First-principles data

r²SCAN molecular dynamics gives the recoil ejection of Al from the surface of bare Al(100) (kick 50° from the outward normal at a random open azimuth to the Al atom, which has 8 Al-Al bonds to the surface and is outermost, 1.27 nm² cell at 0 K, one trajectory after a recoil of 7.923 eV) an atomic-sphere-projected spin magnetic moment of the aluminum at 81.27 fs into the trajectory of 0.00 μB, an atomic-sphere-projected spin magnetic moment of the aluminum at 98.91 fs into the trajectory of 0.00 μB and an atomic-sphere-projected spin magnetic moment of the aluminum at 121.01 fs into the trajectory of 0.09 μB.